Within r²SCAN, MgCd2Hg3O6 (space group Cm) (remark: doubtful: it includes the strain energy of another functional's geometry) is found to have a formation enthalpy of -0.98 eV atom⁻¹.
An atomically thin sheet of In2GaSe3 (space group Cm) (1 ML) was studied in PBE+D3(BJ), where its formation enthalpy equals -0.44 eV atom⁻¹.